Computed values

γ-lithium iron(III) oxide (I4_1/amd) by r2SCAN+U -> density 4.40 g/cm³, energy above competing phases -60 meV/atom; vs experiment: LiFeO2 (cubic, Fm-3m): density 4.368 g/cm³ (single crystal)
BaHfSe3 (barium hafnium selenide) (P-1) by r2SCAN+rVV10 -> density 6.48 g/cm³, energy above competing phases 43 meV/atom, cohesive energy 5.30 eV/atom
SrPb3S4 (Pm-3m) by r2SCAN+rVV10 -> density 6.57 g/cm³, cohesive energy 4.08 eV/atom
intermetallic FeNi4 (Cmmm) by r²SCAN -> density 8.96 g/cm³, energy above competing phases 2 meV/atom, cohesive energy 4.76 eV/atom, states at Fermi level 0.63 per eV per atom; vs experiment: Fe0.2Ni0.8 (alloy, fcc, Fm-3m): density 8.65 g/cm³ (298 K)
Hf8BN7 (Fm-3m) by r²SCAN -> density 13.43 g/cm³, cohesive energy 7.44 eV/atom, states at Fermi level 0.279 per eV per atom
Nb3VO8 (niobium vanadium oxide) (Cm) by r2SCAN+U -> density 4.76 g/cm³, energy above competing phases 54 meV/atom, states at Fermi level 0.17 per eV per atom
Ge7AsF32 (I-43m) by optB86b-vdW -> density 3.06 g/cm³
Y5Ga2Sb (yttrium gallium antimonide) (I4/mcm) by r²SCAN -> density 5.53 g/cm³, energy above competing phases 11 meV/atom, cohesive energy 4.38 eV/atom, states at Fermi level 0.74 per eV per atom